Computed values

DFT (PBEsol) predicts that the band of the C-C stretch of CH bonded to two C and Ru (the higher in wavenumber of 2 such; 2 modes per cell) at the reacting site after the step Si-H* + RuCp2 → Si-Ru(C5H5)* + CpH on dimerized Si(100) slab (2×1 reconstruction, one terminal H per dimer atom) (computational cell 1.2 nm² in area) (remark: the product may have lower forms) has an intensity-weighted average harmonic wavenumber of 1346 cm^-1.

r2SCAN+rVV10 gives the band of the wag of CH2 bonded to C and N (2 modes per cell) at the reacting site after the step O-H* + O-Hf(NEtMe)3* → (O)2Hf(NEtMe)2* + HNEtMe (earlier: Hf(NEtMe)4 binds at O-H and loses NEtMe as HNEtMe) on amorphous SiO2 surface with 4.1 OH groups per nm² (computational cell 1.5 nm² in area) (remark: such values missed their lab check in r2SCAN+rVV10; one small patch, and a learned potential made the glass; the product may have lower forms) an intensity-weighted average harmonic wavenumber of 1367 cm^-1.